Calculated properties

We ran PBEsol on HSE06 geometries on interstitial O (charge 0; 0.5 Å into the 4H-SiC from the interface at the C face (000-1) of 4H-SiC; nearest its centre are O at 0.0 Å, C at 1.4 Å and Si at 1.6 Å) in a stack of nitrided SiO2 on the polar faces of 4H-SiC (remark: atoms' shifts narrowly missed their lab check; one small model of the interface; a lower structure may be missing) and found that its initial-state C 1s binding energy shift due to the defect, for a single atom 1.4 Å from the defect centre is 1.04 eV, its initial-state Si 2p binding energy shift due to the defect, for a single atom 1.6 Å from the defect centre is -0.03 eV, its initial-state O 1s binding energy shift due to the defect, for a single atom 2.2 Å from the defect centre is -0.17 eV, its initial-state N 1s binding energy shift due to the defect, for a single atom 2.5 Å from the defect centre is -0.36 eV, its initial-state Si 2p binding energy shift due to the defect, for a single atom 2.5 Å from the defect centre is -0.33 eV and its initial-state N 1s binding energy shift due to the defect, for a single atom 2.6 Å from the defect centre is -0.11 eV.